Computed values

Pca2_1 ZrO2:Sc with 6.25% Sc on the cation sublattice and 1.56% compensating plus 1.56% uncompensated V_O on the O sublattice, zero stress, single Zr30Sc2O62 SQS, lowest-energy unconstrained switching path found, 32 f.u. reversed | HSE06 on r2SCAN+rVV10 geometries | calculated band gap (at the transition state): 2.3 eV
zinc blende GaN co-doped with 16.7% Mg and 16.7% Zr on the cation sites, cell and ions relaxed to zero stress, single Ga32Mg8Zr8N48 SQS cell | DFT (r2SCAN) (remark: the same calculation in HSE06 missed its lab check) | calculated band gap (counting any defect levels): 2.4 eV